First-principles data

CsKHgO2 (I4mm) by r2SCAN + spin-orbit coupling -> magnitude of the valence-band spin splitting 0.00 meV, conduction-band spin splitting 39 meV
CaMg₇ (P6̄m2) by r2SCAN meta-GGA -> L* 96, redness (a*) -1, CIELAB b* 3, chroma in the CIE L*a*b* colour space 3
Cr₄OF₁₁ (P1) by HSE06 hybrid DFT -> calculated electronic band gap 2.72 eV
CsNaPb₂Cl₆ (R3) by HSE06 hybrid DFT -> calculated electronic band gap 3.83 eV
CsRb₂LaF₆ (C2/m) by r2SCAN meta-GGA -> mean atoms-in-molecules (AIM) charge on Cs 0.92 e, mean atoms-in-molecules (AIM) charge on Rb 0.91 e, mean atoms-in-molecules (AIM) charge on La 2.31 e, mean atoms-in-molecules (AIM) charge on F -0.84 e
Sr(ClO3)2 (Fdd2) by r2SCAN meta-GGA -> magnitude of the Cl quadrupole coupling constant 57.2 MHz, Cl NQR frequency ν_NQR (highest line) 28.6 MHz
Sc₄Pd₂ZnIn (R3̄m) by r2SCAN meta-GGA -> 5s-projected electron count per In site in the occupied bands 1.3, occupied In 5s band centre relative to EF -6.06 eV, 5p-projected electron count per In site in the occupied bands 2.8, occupied In 5p band centre relative to EF -2.34 eV
Ce₃Sn₇ (Cmmm) by r2SCAN meta-GGA -> ΔEf -0.63 eV per atom
KUI6 (C2/m) by HSE06 hybrid DFT -> calculated electronic band gap 1.71 eV
ScNi₁₂Sn₃ (P4/mmm), recoil-free γ-ray resonance absorption by tin-119 by r2SCAN meta-GGA -> mean IS (vs. CaSnO₃ or SnO₂) 1.40 mm/s
Zr2Ni2Zn (P4/mbm) by r2SCAN meta-GGA -> interband contribution to ε2 at 3 eV 20, interband contribution to ε2 at 5 eV 8.4
Y₆PN₂S₂ (C2/m) by r2SCAN meta-GGA -> Y–N nearest-neighbor distance 2.46 Å, Y–P nearest-neighbor distance 2.67 Å, Y–S nearest-neighbor distance 2.68 Å
Ni₃Cr₂O₈ (C222₁) by r2SCAN+U -> effective mass of electrons 2.60 m0
Na3Li3HgBr8 (R-3m) by r2SCAN+rVV10 -> mean Bader basin volume V_Bader of Na 9.3 Å^3, mean Bader basin volume V_Bader of Li 4.0 Å^3, mean Bader basin volume V_Bader of Hg 20.8 Å^3, mean Bader basin volume V_Bader of Br 38.1 Å^3
AuBe5-type ZrNi5 (F-43m) by r2SCAN meta-GGA -> abs. cross section per particle volume (small sphere in water, 400–700 nm) 15 μm²/μm³, abs. cross section per particle volume (small sphere in water, 700–1350 nm) 3.4 μm²/μm³
RbInZrF₆ (P3̄1c) by r2SCAN shifted to the HSE06 gap -> photon energy at which the direct absorption coefficient reaches 1 μm⁻¹ 3.27 eV, calculated onset–gap separation (E_onset − E_gap) 0.00 eV, photon energy at which the direct absorption coefficient reaches 10 μm⁻¹ 3.46 eV, absorption coefficient at 589 nm from direct transitions 0.00 per μm, ideal solar cell efficiency for a 0.5 μm thick absorber with direct absorption only 2.4 %
SrLa₂WO₇ (P2₁/c) by r2SCAN shifted to the HSE06 gap -> long-wavelength refractive index 2.10, electronic part of the relative permittivity (εel) 4.41, real refractive index (589 nm) 2.15, long-wavelength Δn 0.037, birefringence Δn at 589 nm 0.043, Abbe number 28
CdAt₂ (R3̄m) by r2SCAN shifted to the HSE06 gap + spin-orbit coupling -> index of refraction at 589 nm for light polarized perpendicular to the c-axis 2.91, c-axis refractive index at 589 nm 2.80
Cu₃Ag₂Al₂ (C2/m) by r2SCAN meta-GGA -> ΔEf -0.10 eV per atom
GaGeI₃ (Cmcm) by r2SCAN+rVV10 shifted to the HSE06 gap -> calculated onset–gap separation (E_onset − E_gap) 0.39 eV, photon energy at which the direct absorption coefficient reaches 10 μm⁻¹ 2.70 eV, absorption coefficient at 589 nm from direct transitions 0.00 per μm, ideal solar cell efficiency for a 0.5 μm thick absorber with direct absorption only 10.5 %
Y₃Pt₂Au (Cmmm) by r2SCAN meta-GGA -> ρλ along the worst axis 11.6 ×10⁻¹⁶ Ω m²
Rb₅ClF₄ (C2/m) by r2SCAN+rVV10 -> hole eff. mass (b direction) 1.3 m0
SrAu₄Al₈Si (I4/mmm) by r2SCAN meta-GGA -> interband contribution to ε2 at 0.5 eV 112, interband contribution to ε2 at 0.75 eV 60, interband contribution to ε2 at 1 eV 28, interband contribution to ε2 at 1.25 eV 15, interband contribution to ε2 at 1.5 eV 8.8, interband contribution to ε2 at 2 eV 7.4
ilmenite CdSnO₃ (R3̄) by HSE06 hybrid DFT -> calculated smallest valence-to-conduction band separation at the same k-point 2.87 eV, calculated SOC-corrected band gap 2.79 eV, calculated lowest direct energy gap with spin–orbit effects 2.87 eV [measured: band gap 3.07 eV (ilmenite)]